Simulation summary

r²SCAN gives Pd4ZnAl in #62 a volume of 14.4 Å³/atom.

r²SCAN predicts that La2MgAu3Zn4 in #115 has a volume of 20.9 Å³/atom.

r²SCAN gives Y5GeSe4 in #71 a volume of 24.3 Å³/atom.

r²SCAN gives Mg2HfZn6 in #71 a volume of 16.4 Å³/atom.

r²SCAN gives YMgSn in #189 a volume of 25.5 Å³/atom.

r2SCAN+rVV10 predicts that Na3Bi2PuTe6 in #12 has a volume of 32.4 Å³/atom.

r²SCAN predicts that Ca2Ir2Zn3In in #8 has a volume of 19.9 Å³/atom.

r²SCAN predicts that ordered In2.5Ga0.5F4 in #82 has a volume of 19.9 Å³/atom.

r2SCAN+rVV10 gives ordered Rb0.8Na0.2At in #166 a volume of 48.5 Å³/atom.

r²SCAN gives MnPd3Zn12 in #123 a volume of 13.9 Å³/atom.

r²SCAN gives KCaF3 in #221 a volume of 17.2 Å³/atom.

r2SCAN+rVV10 predicts that LaAgBi2 in #129 has a volume of 28.1 Å³/atom.

r2SCAN+U predicts that K2Ni(CO3)2 in #166 has a volume of 11.9 Å³/atom.

r2SCAN+U predicts that Rb2UPuO6 in #225 has a volume of 16.3 Å³/atom.

r²SCAN predicts that Rb2AuNpO6 in #139 has a volume of 16.5 Å³/atom.

r²SCAN predicts that NbCrPd6 in #123 has a volume of 15.1 Å³/atom.